DFT results

the wet-etch step in which HF in water breaks the Ta-O bond of the Ta$_2$O$_5$ cluster model TaO(OH)$_2$-OTaO(OH)$_2$ (microsolvated by 2 extra waters, 1 mol/L etchant, metal binds the entering ligand first) was studied in ωB97M-V/SMD//B3LYP-D4 (remark: this method missed its lab check; includes the metal's uptake of water; the metal may hold too few waters; forms with a further bridge, which can be much lower, were left out), where its electronic energy of the pre-reaction complex with respect to the separated reactants equals -97.0 kJ mol⁻¹, its TS1 electronic energy relative to infinitely separated reactants (Ta-F bond forming, H transferring) equals -100.8 kJ mol⁻¹, its E$_{el}$(intermediate) − E$_{el}$(separated reactants) with the bond intact and a new non-H2O ligand on the metal equals -167.5 kJ mol⁻¹ and its E$_{elec}$(PC) rel. to isolated reactants equals -115.0 kJ mol⁻¹. Within ωB97M-V/SMD//B3LYP-D4, H3O⁺-assisted hydrolysis of AlCl2(H2O)–NH2 (a cluster mimicking AlN) at the Al–N bond in water (with 3 extra water molecules treated explicitly, 1 mol L⁻¹ etchant, via hydrolysis) (remark: this method missed its lab check; includes the metal's uptake of water; the metal may hold too few waters) is found to have an electronic energy of the pre-reaction complex with respect to the separated reactants of -101.6 kJ mol⁻¹, an electronic energy of the transition state relative to the separated reactants (Al-N breaks and H transfer) of -29.2 kJ/mol and an E$_{elec}$(PC) rel. to isolated reactants of -86.4 kJ mol⁻¹.